Computed values

Compound, Space group, System, Method, Remark, Result
SnInNb₆, Pm-3, -, PBEsol, doubtful, electronic density of states near the Fermi level (within about 0.4 eV) 1.196 states/eV per atom
Ga₇AsSb₆, R3m, -, r²SCAN+rVV10, -, electronic density of states near the Fermi level (within about 0.4 eV) 0.025 states/eV per atom
Zr₂CN, P-3m1, "phosphorus atom occupying a carbon lattice site (site 2 of 2), 1 in every 9 substituted", PBE, -, electronic density of states near the Fermi level (within about 0.4 eV) 0.266 states/eV per atom
Si2CGe, P1, "As substituting for Ge (site 3 of 3), 1 in 6", PBEsol, -, electronic density of states near the Fermi level (within about 0.4 eV) 0.222 states/eV per atom
Al₂Ru₄NbTi, R-3m, "neutral aluminum vacancy, supercell of 32 atoms", PBEsol, doubtful, electronic density of states near the Fermi level (within about 0.4 eV) 0.654 states/eV per atom
Cu7Zn, P2/m, -, vdW-DF2, -, electronic density of states near the Fermi level (within about 0.4 eV) 0.284 states/eV per atom
AlPtCoTi, Pmmm, "nickel atom occupying a platinum lattice site, x_Ni = 25%", r2SCAN, -, electronic density of states near the Fermi level (within about 0.4 eV) 0.460 states/eV per atom; spin polarisation in the vicinity of the Fermi level 48.79 %; net spin magnetic moment per cell 5.591 μ_B; maximum site-projected spin moment 1.409 μ_B
fcc Ag, -, "neutral silver self-interstitial, supercell of 27 atoms", PBE, doubtful, electronic density of states near the Fermi level (within about 0.4 eV) 0.302 states/eV per atom